First-principles data

LAK run on AlPb3 (Pm-3m, cubic) (remark: doubtful: the cell and its end members may not have kept one structure) finished: ΔE_mix vs. Fm-3m Pb and Fm-3m Al = 300.9 meV atom⁻¹